Computed values

film of cubic AlP(110) on cubic Ge(110) | r2SCAN+rVV10 with dielectric-dependent hybrid r2SCAN band edges | valence-band offset (AlP minus Ge): -2.02 eV